Simulation summary

Compound & Case & Theory & Remark & Bi 4f core-level binding energy shift relative to substitutional Bi on the Si site in charge state +1 [eV] \\
\hline
Si & pair made of Bi on a lattice site and a Si self-interstitial (Bi$_\text{Si}$–Si$_\text{i}$), charge -1, atom: Bi with 7 Si at 2.52 to 3.24 Å, part of the defect & PBEsol ΔSCF on r²SCAN geometries & such values missed their lab check, which had only other elements; one k-point can split like atoms by about 0.3 eV; the frozen core may make Bi's shifts too large; less sure, as charge may have moved towards the hole & -1.56 \\